| Crystal | Case | Functional | Remark | Stable charge state at the a-HfO₂ VBM [e] | Defect charge state with the Fermi level at the conduction band edge of amorphous HfO₂ [e] |
|---|---|---|---|---|---|
| interstitial O near the interface of amorphous HfO2 on amorphous SiO2 | 6.0 Å into the amorphous HfO2 from interface 1, bonded to 2 O at charge +2, bonded to 3 Hf at charge -2 | TASK | one site in one model; shallow levels aren't counted; includes a wider rearrangement of the stack; the defect moves or rebonds away from this site; its depth differs with its charge | 2 | -2 |